Crystal  System  Theory  Remark  Result  observed
niobium cluster (n = 2) on a bare monoclinic-phase HfO<sub>2</sub>(-111) substrate  lowest-energy structure found, unreacted with the surface  r2SCAN+rVV10  this method missed its lab check  energy per atom relative to the bulk metal 2.76 eV; binding energy per atom against free atoms (positive if bound) 4.00 eV  -
bond scission in RhCl(CO)<sub>2</sub>* to give RhCl(CO)* and CO* on Rh(111) with a pre-existing C<sub>2</sub>H<sub>5</sub> adlayer of density 5.0 nm⁻²  simulation cell of 1.01 nm² in the surface plane  rev-vdW-DF2  this method missed its lab check on clean surfaces' barriers; the saddle has no imaginary mode on a rigid slab  energy of the transition state relative to the gas-phase reactant -2.30 eV; energy of the transition state less that on the clean surface, both relative to the gas 0.99 eV  -
clean Ir(111) surface  band of the antisymmetric C-H stretch of CH2 bonded to C and Ir (one mode per cell) at the reacting site after the step Ru(EtCp)2 → C14H17Ru* + H* (Ru(EtCp)2 dissociates at a C-H bond of an ethyl's CH3), lateral cell size 1.0 nm²  r2SCAN+rVV10  the product may have lower forms  mean length of the stretching bonds 1.097 Å; Cartesian force constant between the bond's two atoms (along the bond) 29.0 eV/Å²  -
wurtzite polymorph of Zn<sub>0.67</sub>Mg<sub>0.33</sub>O with S substituting for 8.33 of every 100 anions  0 GPa, one Zn<sub>32</sub>Mg<sub>16</sub>O<sub>44</sub>S<sub>4</sub> quasirandom supercell, spatially uniform +P to −P switching through P6_3/mmc  LDA  not checked against measurements  switching barrier 98.2 meV per formula unit; energy of the reversed state relative to the start, with the dopants left in place 8.0 meV per formula unit; spontaneous polarization (half the charge switched along c) 82.3 μC/cm²  -
reaction Mo(CH2CHCH2)Cp(CO)2* + H* → MoCp(CO)2* + CH3CHCH2* on Mo(111)  -  harmonic transition-state theory on RPBE//rev-vdW-DF2  the saddle is only one stage's, and another may be higher; the barrier may be far too high, as the path may not begin at the reactant's lowest pose; DFT didn't follow the whole path  log10 of the forward rate constant in s⁻¹ (200 °C, per site at unit coverages) 1.2; log10 of the forward rate constant in s⁻¹ (300 °C, per site at unit coverages) 3.4; log10 of the forward rate constant in s⁻¹ (400 °C, per site at unit coverages) 4.9; log10 of the backward rate constant in s⁻¹ (300 °C, per site at unit coverages) 1.1  -
germanium  substitutional copper dopant  r2SCAN with HSE06 band edges  an unsure finite-size correction; spin-orbit coupling matters here, and is left out; less sure for a partly filled d or f shell; may be too deep; a charge may not be stable; only probably shallow; this method missed its lab check  transition level above valence band (0/-1) 0.13 eV; transition level below conduction band (0/-1) 0.63 eV  Ge (Fd-3m): defect level above the valence band = 0.04 eV (for Cu, acceptor, first hole), defect level below the conduction band = 0.26 eV (for Cu, acceptor)
monoclinic (P21/c) Hf0.5Zr0.5O2 with Li on 6.25% of the cation sites and compensating vacancies on 4.69% of the O sites  stress-free, one quasi-random Hf15Zr15Li2O61 cell  LDA  not checked against measurements  mean optical permittivity 4.93  -
zincblende SiGe  silver-for-silicon substitution, ordered-alloy cell, N↑ − N↓ equivalent to 2 μB with defect charge -1 and 1 μB with defect charge -2  r²SCAN  the spin is unsure; such energies were too low in their lab check  vertical photoionization energy (electron release from charge -2) 0.12 eV; vertical emission energy if radiative (hole capture at charge -2) 0.66 eV  -
aqueous H<sub>2</sub>O<sub>2</sub> oxidation of Si–H in Si(SiH<sub>3</sub>)F<sub>2</sub>-H with F⁻ present, a cluster model of Si  extra explicit H2O: 3, etchant: 1 M and preassociated, oxidation: multistep  DLPNO-CCSD(T)/CBS//B3LYP-D4 plus ωB97M-V/SMD solvation  this method missed its lab check; the change with temperature is unreliable  log10 of the Eyring rate per bond in s⁻¹ (80 °C, 1 mol/L of preassociated etchant) 2.3  -
α-cristobalite SiO2(101) with 4.9 single silanols per nm²  band of the Si-O stretch of O bonded to Hf and Si (mixed with the Hf-O stretch of O bonded to Hf and Si; one mode per cell) at the reacting site before the step O-HfBr3* + H2O → O-HfBr2(OH)* + HBr (earlier: HfBr4 binds at O-H and loses Br as HBr), 1.6 nm² cell  r2SCAN+rVV10  such values missed their lab check in r2SCAN+rVV10  harmonic wavenumber 1024 cm-1; harmonic wavenumber with D in place of H 1026 cm-1  -
β-Si<sub>3</sub>N<sub>4</sub>(0001) with 6.0 NH<sub>2</sub> and 6.0 NH groups per nm², Cl-substituted at 4.0 NH<sub>2</sub> sites per nm²  one impact of a neutral 25 eV Ar atom, incident along the normal, aimed at a point 0.1 Å from the highest Si atom, on a line that passes 0.53 Å from H 0.8 Å above the top and 0.93 Å from N at the top, slab at 0 K, at the moment of the greatest force on the projectile  PBEsol on r2SCAN geometries  not checked against measurements; one trajectory, not a mean  potential energy (relative to the slab at rest and the projectile far away) 5.87 eV  -
indium gallium oxide (amorphous, 1 In per 2 Ga)  Ga atom (with a share of the trapped electrons; neighbours O at 1.86, 1.89 and 1.91 Å; nearest metal Ga at 2.67 Å; 1.63 Å from the defect) at an O vacancy (charge 0; the missing O was bonded to 3 Ga; nearest metals Ga at 1.6 Å, Ga at 1.7 Å, Ga at 2.3 Å, Ga at 2.9 Å and Ga at 3.1 Å)  HSE06 on r2SCAN geometries  such values missed their lab check; a learned potential made the glass  quadrupole coupling C_Q of ⁷¹Ga -12.0 MHz; field-gradient asymmetry η 0.52  -